{"compound": "hydroxylated m-HfO2(-111) (2.3 terminal OH/nm², 2.3 bridging OH/nm²)", "system": "reaction Ru(EtCp)2 → Ru(EtCp)* + EtCp* (Ru(EtCp)2 = bis(ethylcyclopentadienyl)ruthenium), 1.31 nm² cell, gas at 10 Pa", "method": "transition-state theory on r2SCAN+rVV10", "remark": "this method missed its lab check on sticking probabilities; with estimated vibrations", "log10 of the pre-exponential factor for the reaction from the adsorbed state in s⁻¹ at 250 °C": 12.7, "log10 of the first-order rate constant for reaction of the adsorbed species, in s⁻¹, at 250 °C": -12.2}